NiAg (R3̄m, rhombohedral) / PBE / formation energy: 0.31 eV per atom
Mg2SiO4 (P63mc) / RPBE (remark: doubtful: it includes the strain energy of another functional's geometry) / formation energy: -2.17 eV per atom; vs lab value: Mg2SiO4 (Pnma): formation enthalpy -2174 kJ/mol (298 K)
PdPt₃Si₄ (I4mm, tetragonal) / PBE / formation energy: -0.58 eV per atom
WTe₃O₁₂ (Pmm2, orthorhombic) / r2SCAN (remark: doubtful: it includes the strain energy of another functional's geometry) / formation energy: -0.93 eV per atom